formula & symmetry & expt. & theory & remark & result \\
\hline
InAgO & C2/m & - & PBE & - & formation enthalpy -0.32 eV per atom \\
1T-SnSe2 & P-3m1 & smallest direct gap 1.97 eV (CdI2 type, single crystal, 77 K, allowed direct transitions, optical absorption edge) & HSE06 & - & calculated direct gap E$_g$,dir 1.568 eV \\
PtSi & P6$_3$mc & - & PBE & doubtful: it includes the strain energy of another functional's geometry & relative energy vs. the Pnma polymorph 273.6 meV atom⁻¹ \\
WTaSe$_2$Te$_2$ & P-6m2 & - & optB86b-vdW & - & electronic density of states near the Fermi level (within about 0.2 eV) 0.559 states/eV per atom \\
AuInSTe & I212121 & - & PBEsol & - & calculated band gap 0.00 eV \\
LiY2Si2 & P4/mbm & - & MACE-MPA-0 (machine-learned potential) & - & volume 21.3 Å^3/atom \\
Li$_2$H$_2$PCl & Pm & - & PBE+D3(BJ) & - & mean first-shell distance ⟨R⟩ for the Li site 2.302 Å \\
Ba$_2$BiTaSe$_6$ & Fm-3m & - & HSE06@PBE & - & calculated band gap 1.38 eV \\